Computed values

| formula | space group | system | functional | remark | E_f [eV] |
|---|---|---|---|---|---|
| hexagonal La1 Ni1 P2 Sc1 | P6₃mc | neutral point defect Va_La, 30-atom supercell, referenced to the pure elements | HSE06 | doubtful: it includes the strain energy of another functional's geometry | 6.09 |
| trigonal Al2 Ca1 La1 Si2 | P3̄m1 | neutral point defect Caᵢ, 24-atom supercell, referenced to the pure elements | LDA | doubtful: it includes the strain energy of another functional's geometry | 1.36 |
| Hf2CoCu3Al2 | P3m1 | neutral Al vacancy (next to 3 Co and 3 Cu), 32-atom cell, from the pure elements | r2SCAN+rVV10 | - | 3.61 |
| MgPt4PdSb | P4/mmm | neutral Mg vacancy, 28-atom cell, from the pure elements | PBEsol | - | 3.81 |
| trigonal Hf1 S6 Ta1 Zr1 | P312 | neutral point defect Va_S, 27-atom supercell, referenced to the pure elements | HSE06+D3(BJ) | doubtful: it includes the strain energy of another functional's geometry | 3.82 |
| trigonal ordered InP₀.₅As₀.₅ | P3m1 | neutral point defect Va_As, 36-atom supercell, referenced to the pure elements | r²SCAN | doubtful | 2.59 |
| tetragonal Ir2 V1 W1 | P4/mmm | neutral point defect Hᵢ, 32-atom supercell, referenced to the pure elements | rMS-RPBEl | doubtful: it includes the strain energy of another functional's geometry | 0.36 |
| cubic ordered Sc₂Cd₀.₅Zn₀.₅O₄ | F4̄3m | neutral point defect Va_O (next to 1 Cd and 3 Sc), 28-atom supercell, referenced to the pure elements | PBEsol | - | 4.80 |
| hexagonal Ge2 Ir1 Mg4 Pd1 | P6̄m2 | neutral point defect Va_Pd, 32-atom supercell, referenced to the pure elements | optB88-vdW | doubtful: it includes the strain energy of another functional's geometry | 2.01 |
| triclinic Ca3 Ga3 Ni2 | P1̄ | neutral point defect Ga_Ni, 32-atom supercell, referenced to the pure elements | HSE06 | doubtful: it includes the strain energy of another functional's geometry | 0.19 |
| monoclinic ordered In₀.₁₂₅Ga₀.₈₇₅As | Pm | neutral point defect Va_As (site 8 of 8), 32-atom supercell, referenced to the pure elements | optPBE-vdW | doubtful: it includes the strain energy of another functional's geometry | 2.64 |
| orthorhombic C1 Si4 Sn1 | Imm2 | neutral point defect Si_C, 30-atom supercell, referenced to the pure elements | PBEsol | - | -1.51 |
| trigonal Cr2 Mn3 V4 | P3̄m1 | neutral point defect Va_V (next to 3 Cr, 7 Mn and 4 V), 36-atom supercell, referenced to the pure elements | HSE06 | doubtful: it includes the strain energy of another functional's geometry | 4.29 |
| tetragonal Ag1 Au12 Zn3 | P4/mmm | neutral point defect Zn_Au (site 5 of 5), 32-atom supercell, referenced to the pure elements | PBEsol | doubtful | -0.14 |
| RbAlSbH | R3m | neutral Sb vacancy, 32-atom cell, from the pure elements | HSE06 | doubtful: it includes the strain energy of another functional's geometry | 3.50 |
| monoclinic Ge5 Si7 | P2 | neutral point defect Liᵢ, supercell of 48 atoms, under germanium-rich conditions | PBEsol | - | 0.04 |
| rhombohedral Cu3 Ni3 Ti2 | R32 | neutral point defect Ni_Cu, 32-atom supercell, referenced to the pure elements | PBEsol | - | -0.22 |
| tetragonal Pt2 Sc1 Zn1 | I4/mmm | neutral point defect Sc_Pt, 32-atom supercell, referenced to the pure elements | PBEsol | - | 1.56 |
| trigonal Ge2 Si5 Sn5 | P3m1 | neutral point defect Va_Si (site 3 of 5), 36-atom supercell, referenced to the pure elements | HSE06 | doubtful: it includes the strain energy of another functional's geometry | 2.25 |
| Mo3Ag | Cmmm | neutral Ag-on-Mo antisite (8-fold site), 36-atom cell, Mo-rich | PBEsol | doubtful | 1.15 |
| monoclinic Al1 Ca1 Mg1 | C2/m | neutral point defect Va_Al, 36-atom supercell, referenced to the pure elements | PBEsol | - | 1.15 |
| orthorhombic Al1 Ga1 Sc1 Zn1 | Pmmm | neutral point defect Sc_Al, 32-atom supercell, referenced to the pure elements | r²SCAN | - | 0.53 |
| Hf2Pt9Bi | P4/mmm | neutral Pt vacancy (site 1 of 4), 24-atom cell, from the pure elements | SevenNet-l3i5 (machine-learned potential) | - | 0.30 |
| monoclinic Cd3 O7 Zn4 | Cm | neutral point defect Cd_Zn (site 1 of 4), 28-atom supercell, referenced to the pure elements | MS-B86bl | doubtful: it includes the strain energy of another functional's geometry | 1.20 |